DFT results

HSE06 hybrid DFT predicts that sodium hexachlorohafnate in P21/c, monoclinic has a calculated least direct gap of 5.55 eV.

r2SCAN meta-GGA predicts that CaCuSi in P63/mmc, hexagonal has a states at Fermi level of 0.808 per eV per atom.